Computed values

a-InGaZnO$_4$ model prepared by cooling at 270 K/ps, O atom (neighbours Ga at 1.82 Å (which has 3 O), Ga at 1.89 Å (4 O), In at 2.11 Å (6 O); 2.33 Å from the defect) at an O vacancy (charge +1; the missing O was bonded to 1 In, 1 Ga and 2 Zn; nearest metals Ga at 1.8 Å, Zn at 2.1 Å, In at 2.3 Å, Zn at 2.7 Å and Ga at 3.5 Å)
functional: HSE06 on r2SCAN geometries
remark: not checked against measurements; a learned potential made the glass; it may ionize in a larger cell; this form is never the stable one in HSE06
¹⁷O isotropic hfcc: -68.4 MHz
¹⁷O HFC tensor principal value of least magnitude: -60.9 MHz
principal ¹⁷O hyperfine coupling constant of intermediate magnitude: -61.6 MHz
largest-magnitude principal value of the ¹⁷O hyperfine tensor: -82.7 MHz

amorphous phase of In-Ga-Zn-O with 1:2:1 cation stoichiometry, O atom (neighbours Ga at 1.92 Å (which has 4 O), In at 2.14 Å (4 O), In at 2.17 Å (6 O); 1.97 Å from the defect) at an O vacancy holding one H (charge 0; as H on metal; the missing O was bonded to 1 In and 2 Ga; nearest metals In at 1.7 Å, Ga at 1.8 Å, In at 2.7 Å, Ga at 2.8 Å and Ga at 3.3 Å)
functional: r2SCAN
remark: not checked against measurements; a learned potential made the glass; it may ionize in a larger cell; this form is never the stable one in HSE06
¹⁷O isotropic hfcc: -66.0 MHz
¹⁷O HFC tensor principal value of least magnitude: -50.0 MHz
principal ¹⁷O hyperfine coupling constant of intermediate magnitude: -51.0 MHz
largest-magnitude principal value of the ¹⁷O hyperfine tensor: -96.0 MHz

amorphous phase of In-Ga-Zn-O with 2:3:1 cation stoichiometry, O atom (neighbours Ga at 1.82 Å (which has 3 O), In at 2.10 Å (6 O), In at 2.28 Å (5 O); 3.13 Å from the defect) at an O vacancy (charge +1; the missing O was bonded to 2 In and 1 Ga; nearest metals Ga at 1.6 Å, In at 2.5 Å, In at 2.6 Å, Zn at 2.9 Å and Ga at 2.9 Å)
functional: r2SCAN
remark: not checked against measurements; a learned potential made the glass; this form is never the stable one in HSE06
¹⁷O isotropic hfcc: -58.3 MHz
¹⁷O HFC tensor principal value of least magnitude: -44.8 MHz
principal ¹⁷O hyperfine coupling constant of intermediate magnitude: -45.2 MHz
largest-magnitude principal value of the ¹⁷O hyperfine tensor: -84.9 MHz

a-Ga$_2$O$_3$, O atom (neighbours Ga at 1.90 Å (which has 5 O), Ga at 2.00 Å (5 O), Ga at 2.09 Å (5 O), Ga at 2.16 Å (4 O); 2.52 Å from the defect) at an O vacancy holding one H (charge 0; as H on metal; the missing O was bonded to 3 Ga; nearest metals Ga at 1.9 Å, Ga at 2.0 Å, Ga at 2.4 Å, Ga at 3.4 Å and Ga at 3.6 Å)
functional: r2SCAN
remark: not checked against measurements; a learned potential made the glass; it may ionize in a larger cell; this form is never the stable one in HSE06
¹⁷O isotropic hfcc: -75.2 MHz
¹⁷O HFC tensor principal value of least magnitude: -67.2 MHz
principal ¹⁷O hyperfine coupling constant of intermediate magnitude: -67.4 MHz
largest-magnitude principal value of the ¹⁷O hyperfine tensor: -91.0 MHz

non-crystalline Ga-Zn oxide of metal composition Ga:Zn = 2:1, O atom (neighbours Ga at 1.83 Å (which has 4 O), Ga at 1.83 Å (3 O), Zn at 2.06 Å (5 O); 3.17 Å from the defect) at an O vacancy (charge +1; the missing O was bonded to 3 Ga; nearest metals Ga at 1.9 Å, Ga at 2.1 Å, Ga at 2.4 Å, Ga at 2.8 Å and Zn at 3.1 Å)
functional: HSE06 on r2SCAN geometries
remark: not checked against measurements; a learned potential made the glass; this form is never the stable one in HSE06
¹⁷O isotropic hfcc: -41.4 MHz
¹⁷O HFC tensor principal value of least magnitude: -31.4 MHz
principal ¹⁷O hyperfine coupling constant of intermediate magnitude: -32.0 MHz
largest-magnitude principal value of the ¹⁷O hyperfine tensor: -60.8 MHz

non-crystalline In-Zn oxide of metal composition In:Zn = 1:3, O atom (neighbours Zn at 1.94 Å (which has 4 O), Zn at 1.97 Å (4 O), Zn at 2.00 Å (4 O), In at 2.21 Å (4 O); 2.72 Å from the defect) at an O vacancy (charge +1; the missing O was bonded to 2 In and 2 Zn; nearest metals In at 1.8 Å, Zn at 2.3 Å, In at 2.6 Å, Zn at 3.2 Å and Zn at 3.3 Å)
functional: HSE06 on r2SCAN geometries
remark: not checked against measurements; a learned potential made the glass; it may ionize in a larger cell; this form is never the stable one in HSE06
¹⁷O isotropic hfcc: -62.7 MHz
¹⁷O HFC tensor principal value of least magnitude: -51.3 MHz
principal ¹⁷O hyperfine coupling constant of intermediate magnitude: -51.5 MHz
largest-magnitude principal value of the ¹⁷O hyperfine tensor: -85.2 MHz

non-crystalline Ga-Zn oxide of metal composition Ga:Zn = 1:5, O atom (neighbours Zn at 1.98 Å (which has 5 O), Zn at 2.00 Å (4 O), Zn at 2.01 Å (4 O), Zn at 2.01 Å (4 O); 2.49 Å from the defect) at interstitial H (charge 0; as H on metal; nearest metals Zn at 1.8 Å, Zn at 1.8 Å, Zn at 2.7 Å, Zn at 2.9 Å and Zn at 2.9 Å)
functional: r2SCAN
remark: a learned potential made the glass; this form is never the stable one in HSE06
¹⁷O isotropic hfcc: -28.5 MHz
¹⁷O HFC tensor principal value of least magnitude: -7.7 MHz
principal ¹⁷O hyperfine coupling constant of intermediate magnitude: -8.0 MHz
largest-magnitude principal value of the ¹⁷O hyperfine tensor: -69.9 MHz

amorphous In-Ga-Zn oxide (In:Ga:Zn = 2:1:1), O atom (neighbours Ga at 1.85 Å (which has 4 O), Ga at 1.86 Å (4 O), Zn at 1.99 Å (4 O); 2.59 Å from the defect) at an O vacancy (charge +1; the missing O was bonded to 2 In and 2 Zn; nearest metals Zn at 1.9 Å, Zn at 2.0 Å, In at 2.4 Å, In at 2.5 Å and Ga at 3.3 Å)
functional: LAK on r2SCAN geometries
remark: not checked against measurements; a learned potential made the glass; it may ionize in a larger cell; this form is never the stable one in HSE06
¹⁷O isotropic hfcc: -31.0 MHz
¹⁷O HFC tensor principal value of least magnitude: -26.0 MHz
principal ¹⁷O hyperfine coupling constant of intermediate magnitude: -26.2 MHz
largest-magnitude principal value of the ¹⁷O hyperfine tensor: -40.7 MHz

amorphous In-Ga-Zn oxide (In:Ga:Zn = 3:1:2), O atom (neighbours Zn at 2.04 Å (which has 5 O), Zn at 2.08 Å (5 O), In at 2.13 Å (4 O), In at 2.18 Å (6 O); 2.88 Å from the defect) at an O vacancy (charge +1; the missing O was bonded to 3 In; nearest metals In at 2.1 Å, In at 2.3 Å, In at 3.0 Å, Zn at 3.4 Å and Zn at 3.4 Å)
functional: r2SCAN
remark: not checked against measurements; a learned potential made the glass; it may ionize in a larger cell; this form is never the stable one in HSE06
¹⁷O isotropic hfcc: -43.2 MHz
¹⁷O HFC tensor principal value of least magnitude: -35.2 MHz
principal ¹⁷O hyperfine coupling constant of intermediate magnitude: -35.3 MHz
largest-magnitude principal value of the ¹⁷O hyperfine tensor: -59.1 MHz

non-crystalline Ga-Zn oxide of metal composition Ga:Zn = 1:2, O atom (neighbours Zn at 1.87 Å (which has 3 O), Zn at 1.88 Å (4 O), Zn at 1.98 Å (4 O); 2.46 Å from the defect) at interstitial H (charge 0; as a hydroxyl; nearest metals Ga at 2.4 Å, Zn at 2.5 Å, Ga at 2.6 Å, Zn at 2.7 Å and Zn at 2.8 Å)
functional: r2SCAN
remark: not checked against measurements; a learned potential made the glass; this form is never the stable one in HSE06
¹⁷O isotropic hfcc: -67.4 MHz
¹⁷O HFC tensor principal value of least magnitude: -55.7 MHz
principal ¹⁷O hyperfine coupling constant of intermediate magnitude: -56.0 MHz
largest-magnitude principal value of the ¹⁷O hyperfine tensor: -90.4 MHz